DFT results

Compound & Symmetry & Case & Functional & Result \\
\hline
HfMoN2 & P-3m1 & - & PET-MAD-S 1.6 (machine-learned potential) & mean atomic volume 11 Å³ per atom \\
AuMnV$_2$O$_7$ (gold manganese vanadium oxide) & C2 & - & PBE & magnetization M 0.4 μ_B/atom \\
Ba4Zn2AsPBi2 & Cm & +3% biaxial strain in the (001) plane, other dimensions held & PET-OMat-S+D3(BJ) (machine-learned potential) & energy relative to the unstrained structure 13.74 meV per atom; mean in-plane stress (negative in compression) 2.056 GPa \\
Rb$_2$CdSeSO$_6$ & R3m & - & PBEsol & calculated VBM–CBM gap 3.4 eV \\